amorphous InGaZnO4, O atom (bonded to 1 In, 2 Ga and 1 Zn; 3.01 Å from the defect) at an O vacancy holding one H (charge -1; as H on metal; the missing O was bonded to 1 In and 3 Zn; nearest metals In at 1.4 Å, Zn at 2.2 Å, Zn at 2.4 Å, Zn at 3.0 Å and In at 3.2 Å) by r²SCAN (remark: such values missed their lab check; a learned potential made the glass; metals trap two of the electrons, and in HSE06 such forms are almost never as stable as charge +1; includes a lasting rearrangement of the glass) → ¹⁷O C_Q -1.46 MHz, electric-field-gradient (EFG) asymmetry η 0.82